DFT results

We ran r2SCAN molecular dynamics on the W primary knock-on atom (PKA) in tungsten diselenide (WSe$_{2}$) (2H polytype, bonded to 6 Se, 150-atom supercell at 0 K, r2SCAN+rVV10 lattice, recoil along [-1 0.52 0.48 0.11], 36° off a bond direction, passing 0.9 Å from the W atom 3.2 Å ahead, single trajectory at 51.4 eV recoil) and found that its distance of the struck atom from its site (at 1058.43 fs) is 0.90 Å.

When the B primary knock-on atom (PKA) in boron nitride (BN) (F$\bar{4}$3m) (PKA bonded to 4 N, 184-atom supercell, T = 0 K, recoil about 3° off [$\bar{1}$$\bar{1}$$\bar{1}$] and 68° from the direction to a bonded neighbor, impact parameter 0.2 Å with the N atom 4.7 Å ahead, single trajectory at a PKA energy of 61.6 eV) is calculated with r2SCAN molecular dynamics, the distance of the struck atom from its site (at 258.78 fs) is 0.15 Å.

We ran r2SCAN molecular dynamics on a recoiling Ga atom in GaP (F-43m) (bonded to 4 P, 144-atom cell at 0 K, kicked about 3° off [111], 3° from pointing at a bonded neighbour, on a line that passes 0.1 Å from the P atom 2.4 Å ahead, one trajectory after a recoil of 14.3 eV) and found that its distance of the struck atom from its site (at 58.6 fs) is 1.48 Å, its distance of the struck atom from its site (at 86.92 fs) is 1.70 Å, its distance of the struck atom from its site (at 131.08 fs) is 1.96 Å, its distance of the struck atom from its site (at 193.7 fs) is 1.96 Å, its distance of the struck atom from its site (at 292.82 fs) is 1.02 Å and its distance of the struck atom from its site (at 433.69 fs) is 0.33 Å.

We ran r2SCAN molecular dynamics on a recoiling C atom in SiC (P63mc) (4H polytype, on one of the polytype's inequivalent sites, bonded to 4 Si, 192-atom cell at 0 K, kicked about 3° off the line of one of its bonds, away from that neighbour, 68° from pointing at a bonded neighbour, 112° from the c axis, on a line that passes 1.6 Å from the Si atom 3.2 Å ahead, one trajectory after a recoil of 22.6 eV) and found that its distance of the struck atom from its site (at 24.41 fs) is 3.08 Å, its distance of the struck atom from its site (at 36 fs) is 3.96 Å, its distance of the struck atom from its site (at 54.6 fs) is 4.45 Å, its distance of the struck atom from its site (at 80.75 fs) is 4.91 Å, its distance of the struck atom from its site (at 122.53 fs) is 4.74 Å and its distance of the struck atom from its site (at 180.21 fs) is 5.86 Å.

When a recoiling O atom in InGaZnO4 (layered, Ga/Zn-ordered structure, axes b < a < c, bonded to 1 Ga and 3 In, 182-atom cell at 0 K, kicked about 3° off [001], 56° from pointing at a bonded neighbour, on a line that passes 1.7 Å from the O atom 4.5 Å ahead, one trajectory after a recoil of 15.7 eV) is calculated with r2SCAN molecular dynamics (remark: may be off, as a trajectory didn't conserve energy well), the distance of the struck atom from its site (at 2.45 fs) is 0.33 Å, the distance of the struck atom from its site (at 4.09 fs) is 0.55 Å, the distance of the struck atom from its site (at 5.76 fs) is 0.76 Å, the distance of the struck atom from its site (at 8.37 fs) is 1.07 Å, the distance of the struck atom from its site (at 12.2 fs) is 1.47 Å and the distance of the struck atom from its site (at 18.96 fs) is 2.06 Å.